First-principles data

IrSrGe₃ (I4mm) was studied in r2SCAN meta-GGA, where its room-temperature resistivity equals 27.8 μΩ·cm.
Within DFT (PBEsol), Rh₃Ir (Pmmm) is found to have a room-temperature resistivity of 5.6 μΩ·cm.
Within r2SCAN meta-GGA, ZnGaHf (Imma) (on the lattice of HfGaAl) is found to have a room-temperature resistivity of 23.8 μΩ·cm.
Within DFT (PBEsol), YRu2AsSi (I4mm) is found to have a room-temperature resistivity of 13.2 μΩ·cm.
Within r2SCAN meta-GGA, CdPt₂Sc (I-4m2) (on the lattice of ScPt2In) is found to have a room-temperature resistivity of 11.7 μΩ·cm.
Within DFT (PBEsol), SnScMg₂ (P4/mmm) is found to have a room-temperature resistivity of 10.2 μΩ·cm.
IrCaB (P-6m2) was studied in DFT (PBEsol), where its room-temperature resistivity equals 13.2 μΩ·cm.
RhYC₂ (Amm2) was studied in r2SCAN meta-GGA, where its room-temperature resistivity equals 48.6 μΩ·cm.
Zr2CN (P63/mmc) (on the lattice of Nb2CN) was studied in DFT (PBEsol), where its room-temperature resistivity equals 28.5 μΩ·cm.
InTi₂N (R3m) was studied in DFT (PBEsol), where its room-temperature resistivity equals 32.5 μΩ·cm.
Within r2SCAN meta-GGA, CoWGe (P6₃mc) (remark: doubtful) is found to have a room-temperature resistivity of 138.2 μΩ·cm.
YAu2Mg2 (I4/mmm) was studied in DFT (PBEsol), where its room-temperature resistivity equals 13.9 μΩ·cm.